DFT results

Formula & Case & Method & Remark & Result \\
\hline
bare bixbyite In2O3(111) & reaction MoO2Cl2 → MoO2Cl* + Cl* (dissociative adsorption), 1.78 nm² cell & rev-vdW-DF2//r²SCAN+rVV10 & not checked against measurements; the product has a lower form & reaction energy from separated reactants to product -2.27 eV; energy of reaction from isolated reactants to product, at the best site identified -2.55 eV \\
elementary reaction Ni(CH₃N(CH₂)CH₂CH₂N(CH₃)CH₃)Cl₂* → NiCl₂* + CH₃N(CH₂)CH₂CH₂N(CH₃)CH₃* on the Al termination of NiAl(100) & - & optB88-vdW//rev-vdW-DF2 & this method puts whole depositions too far uphill & reaction energy for separately adsorbed reactants and products 0.20 eV \\
breakdown of CHC(O)O already adsorbed on platinum (111) into CO₂* and CH* & - & optB88-vdW//rev-vdW-DF2 & not checked against measurements & reaction energy for separately adsorbed reactants and products -1.09 eV \\
the reaction HCOOH* → CHOH* + O* on Ir(100) & - & rev-vdW-DF2 & not checked against measurements & reaction energy for separately adsorbed reactants and products -0.16 eV \\
InAs (110) surface, otherwise clean & reaction C2H5* → H* + C2H4(g) (β-hydride elimination; the group's β H atom goes to a surface As atom that is three or more bonds from its site) at two bonded surface atoms (In-C2H5 and bare As), 1.57 nm² cell & r²SCAN+rVV10 & not checked against measurements; the initial surface has a lower form & reaction energy to the separated products 0.90 eV; ΔEr to the adsorbed product state, prior to desorption 0.36 eV \\
reaction SiH3Cl* → SiH3* + Cl* on Si-terminated PtSi(011) (axes b < a < c) precovered with 6.3 Cl per nm² & 1.58 nm² cell & r²SCAN+rVV10//rev-vdW-DF2 & not checked against measurements; the layer rearranges into a higher form than its reference, and a lower one may exist; the surface itself rearranges & reaction energy for separately adsorbed reactants and products 0.59 eV \\
the reaction CH3C(CH2)CH2* → tmm* + H* on Al-terminated Ni2Al3(10-11) & tmm: trimethylenemethane & rev-vdW-DF2 & not checked against measurements & reaction energy for separately adsorbed reactants and products -0.52 eV \\
the reaction H2* → 2 H* on Si-terminated Mo3Si(110) precovered with 17.7 H per nm² & 1.35 nm² cell & RPBE//rev-vdW-DF2 & not checked against measurements; an adsorbed state may be short-lived; the layer rearranges into a higher form than its reference, and a lower one may exist; the search may have missed a lower arrangement of the layer & reaction energy for separately adsorbed reactants and products 0.25 eV \\
the reaction CH3* + O* → CH2* + OH* on Rh(100) & - & r²SCAN+rVV10//rev-vdW-DF2 & not checked against measurements & reaction energy for separately adsorbed reactants and products -0.30 eV \\
reaction Al(CH₃CH(CH₂)CH₃)3I* → Al(CH₃CH(CH₂)CH₃)2I* + CH₃CH(CH₂)CH₃* on Al-terminated D023-ZrAl₃(110) & - & RPBE//rev-vdW-DF2 & this method puts whole depositions too far uphill; an adsorbate has partly split & reaction energy for separately adsorbed reactants and products -0.22 eV \\
surface step Nb(CH₃)* → Nb* + CH₃* on the Si-terminated (10-12) facet of NbSi₂ at 9.8 Si/nm² precoverage & 1.53 nm² cell & optB88-vdW//rev-vdW-DF2 & this method puts whole depositions too far uphill; the surface itself rearranges & reaction energy for separately adsorbed reactants and products -0.76 eV \\
WO₃ with an amorphous structure & reaction W-O + HF → W-F + H-O of one molecule with one W-O bond, at one 1.71 Å bond picked for a low transition state, with the attacked W bonded to 5 O, and the leaving O to 1 W & PBE0-D3(BJ) on r²SCAN+rVV10 geometries & the same calculation in r2SCAN+rVV10 missed its lab check on reaction energies; a learned potential made the glass; other bonds change too; its cells are open ones, with large voids; the search is unsure in glasses with a metal; the attacked bond doesn't fully break & reaction energy relative to the gas-phase molecule and the pristine glass (negative = exothermic) -0.98 eV \\
boron-doped amorphous silica (4 B per 15 Si, Si₃₀B₈O₇₂ supercell) & reaction B-O + HCl → B-Cl + H-O of one molecule with one B-O bond, at one 1.36 Å bond picked as typical, with the attacked B bonded to 3 O, and the leaving O to 1 B and 1 Si at an angle of 149° to the bond & rev-vdW-DF2 on r²SCAN+rVV10 geometries & the same calculation in r2SCAN+rVV10 missed its lab check on reaction energies; the glass is a bond-switching model; the attacked bond doesn't fully break & reaction energy relative to the gas-phase molecule and the pristine glass (negative = exothermic) 0.53 eV \\
SiBr₂CH₃* → SiBrCH₃* + Br* on the Mo/Si-terminated (110) surface of tetragonal MoSi₂ & - & optB88-vdW//rev-vdW-DF2 & not checked against measurements & reaction energy for separately adsorbed reactants and products 0.11 eV \\
the reaction BH3* → BH2* + H* on Mo(321) precovered with 1.8 acac per nm² & 1.67 nm² cell, acac: acetylacetonate & rev-vdW-DF2 & not checked against measurements; the layer has a lower arrangement that the search missed & reaction energy for separately adsorbed reactants and products -0.71 eV \\
α-cristobalite SiO₂(101) with a single-silanol surface concentration of 4.9 × 10¹⁴ cm⁻² & reaction O-GaMe2* + MeNH2 → O-GaMe(NHMe)* + CH4 (co-reactant's ligand exchange; following O-H* + GaMe3 → O-GaMe2* + CH4; the grafted Ga is bonded to one O and one OH of the surface), 1.63 nm² cell & r²SCAN+rVV10 & not checked against measurements & ΔE_rxn (separated reactants → separated products) -0.31 eV; energy of reaction ΔEr at the most favourable site studied (reactants and products both separated) -0.81 eV; E(adsorbed products before desorption) − E(separated reactants) -0.40 eV; E_des of the gas-phase product 0.10 eV \\
reaction Al(N(CH3)2)2(acac)* → Al(N(CH3)2)2* + acac* on Al/Cu-terminated θ-CuAl2(101) & acac: acetylacetonate & rev-vdW-DF2 & this method puts whole depositions too far uphill & reaction energy for separately adsorbed reactants and products 0.45 eV \\
otherwise clean AlN(10-10) & reaction GaCl2* → GaCl* + Cl* (decomposition of an adsorbed fragment; the group's Cl moves to a surface Al atom that is three or more bonds from its site, and its Ga atom bonds to a surface N atom that is two bonds from its site) at two bonded surface atoms (Al-H and N-GaCl2), 1.23 nm² cell & RPBE//r²SCAN+rVV10 & not checked against measurements; the initial surface has a lower form; the surface rearranged as it relaxed & energy of reaction -0.42 eV \\
CH₃CH₂I* → CH₂CH₂I* + H* on Ru(0001) at a MeCp precoverage of 1.9 nm⁻² & 1.59 nm² cell & rev-vdW-DF2 & not checked against measurements; an adsorbed state may be short-lived & reaction energy for separately adsorbed reactants and products 0.07 eV \\
the reaction SiH2Cl2* → SiH2Cl* + Cl* on Si-terminated CoSi2(111) precovered with 0.7 iPr-dad per nm² & 1.49 nm² cell, iPr-dad: 1,4-diisopropyl-1,4-diazabutadiene & rev-vdW-DF2 & not checked against measurements & reaction energy for separately adsorbed reactants and products -0.89 eV \\
chlorine-passivated Si₀.₅Ge₀.₅(100)-2×1 surface with a single Cl bonded to every dimer atom & etch step (*Ge)(*Si)SiCl2 + HCl(g) → (*Ge)SiCl3 + *SiH (HCl breaking the Si-Si back bond; once the site has reacted with 1 HCl), 1.22 nm² cell & HSE06-D3(BJ)//r²SCAN+rVV10 with a ωB97M-V cluster correction & not checked against measurements; includes the strain of a crowded layer; one random arrangement of the alloy; other bonds change too & product energy relative to the separated reactants -0.81 eV \\
the reaction AlH2(N(CH3)2)* → AlH2* + N(CH3)2* on Al/Ru-terminated RuAl(110) & - & rev-vdW-DF2 & this method puts whole depositions too far uphill & reaction energy for separately adsorbed reactants and products 0.89 eV \\
H–I bond cleavage in adsorbed HI, leaving H* and I*, on Mo₅Si₃(110) with Si termination & - & r²SCAN+rVV10//rev-vdW-DF2 & not checked against measurements & reaction energy for separately adsorbed reactants and products -2.09 eV \\
Si₃N₄ (amorphous, surface F: 4.3 nm⁻², surface NH: 4.3 nm⁻²) & etch step (*N)3SiF + CF4(g) → (*N)2SiF2 + *N(CF3) (CF4 breaking the Si-N back bond), at the Si that starts bonded to F at 1.58, N at 1.73, N at 1.77 and N at 1.80 Å, whose 1.73 Å bond breaks, 1.16 nm² cell & HSE06-D3(BJ)//r²SCAN+rVV10 & not checked against measurements; its edge-sharing tetrahedra may be unusually reactive; one patch of a glass that a learned potential made; one site of one small amorphous model; the surface is metastable, as it has a lower form & product energy relative to the separated reactants 0.90 eV \\
reaction Ni(tmeda)Cl* → NiCl* + tmeda* on Ni(111) & tmeda: tetramethylethylenediamine & optB88-vdW//rev-vdW-DF2 & this method puts whole depositions too far uphill & reaction energy for separately adsorbed reactants and products 0.79 eV \\
clean Si(001) 2×1 & reaction H2S(g) → SH* + H* (dissociative adsorption) at facing atoms of two dimer rows (bare Si and bare Si), 2.36 nm² cell & r²SCAN+rVV10 & not checked against measurements; a state with two lone dangling bonds may have a lower, spin-polarized form & reaction energy from separated reactants to product -2.49 eV \\
the reaction Sc(N(CH3)2)3* → Sc(N(CH3)2)2* + N(CH3)2* on Sc/Si-terminated ScSi(010) (axes c < a < b) & - & r²SCAN+rVV10//rev-vdW-DF2 & this method puts whole depositions too far uphill & reaction energy for separately adsorbed reactants and products 0.79 eV \\
SiClF₂* → SiClF* + F* elementary reaction on Si-terminated ZrSi₂ ((021) facet, axes c < a < b) & - & rev-vdW-DF2 & not checked against measurements & reaction energy for separately adsorbed reactants and products -0.07 eV \\
amorphous Ga2O3 & reaction Ga-O + NH3 → Ga-NH2 + H-O of one molecule with one Ga-O bond, at one 1.78 Å bond picked for a low transition state, with the attacked Ga bonded to 4 O, and the leaving O to 2 Ga at an angle of 140° to the bond & r²SCAN on r²SCAN+rVV10 geometries & the same calculation in r2SCAN+rVV10 missed its lab check on reaction energies; a learned potential made the glass; other bonds change too; the search is unsure in glasses with a metal; the attacked bond doesn't fully break & reaction energy relative to the gas-phase molecule and the pristine glass (negative = exothermic) -0.28 eV \\
Ge(110), with one H on each top Ge atom & etch step (*Ge)(*GeH)2GeCl + Cl2(g) → (*Ge)(*GeH)GeCl2 + *GeHCl (Cl2 breaking the Ge-Ge chain bond), 1.36 nm² cell & HSE06-D3(BJ)//r²SCAN+rVV10 & not checked against measurements; a ligand bridges two atoms, which the equation doesn't show; other bonds change too & product energy relative to the separated reactants -0.63 eV \\
fluorinated α-Al₂O₃(0001) with 15.3 F/nm² & ligand transfer F* + TiCl4 → Cl* + TiFCl3, which hands Cl to a top Al atom (originally bonded to 3 O and 3 F; already with 2 Cl in place of as many F), 1.37 nm² cell & ωB97M-V//r²SCAN+rVV10 & not checked against measurements; a state may be metastable & ΔE (separated reactants → separated products, most stable surface structure found) 1.09 eV \\
the reaction CoCp2* → Co(Cp)* + (Cp)* on Co/Si-terminated CoSi(100) & - & r²SCAN+rVV10//rev-vdW-DF2 & this method puts whole depositions too far uphill; the energy of spin polarization is rev-vdW-DF2's; may be off by tenths of an eV, from the treatment of spin; the slab's lower magnetic state isn't used & reaction energy for separately adsorbed reactants and products -2.03 eV \\